{"formula": "HfO₈Ti₃", "sg": "C222", "case": "uniaxial strain ∥ [100]: +1.5%", "xc": "DFT (PBEsol)", "remark": "doubtful", "directionally averaged hole effective mass (harmonic mean) [m_e]": 2.302}